When a substitutional N atom adjacent to a substitutional Al atom in cubic diamond (C) (q = -2, point group Cs) is calculated with HSE06 at r2SCAN's lattice, the average distance between the defect N and its 2 neighbouring C atoms in a supercell of 96 lattice sites sampled at a single k-point is 1.352 Å.